| formula | symmetry | functional | remark | excess enthalpy over a mechanical mixture of Amm2 Bi4Se3O4 and Amm2 As4Se3O4 [meV atom⁻¹] |
|---|---|---|---|---|
| Bi3AsSe3O4 | Amm2 | r²SCAN+rVV10 | doubtful: it includes the strain energy of another functional's geometry | -17.94 |